Within r2SCAN+rVV10, CsKHg2Sb2 (space group P-3m1) is found to have a Vzz(Cs) of -4.53 ×10²¹ V/m², an asymmetry parameter of the electric field gradient at Cs of 0.00, a Cs quadrupolar coupling magnitude of 0.376 MHz, a highest ν_NQR(Cs) of 0.081 MHz, a Vzz(K) of -0.04 ×10²¹ V/m² and an asymmetry parameter of the electric field gradient at K of 0.00.
Within r2SCAN+U, UTl₃I₇ (space group #1) is found to have a U local moment of 2.09 μ_B.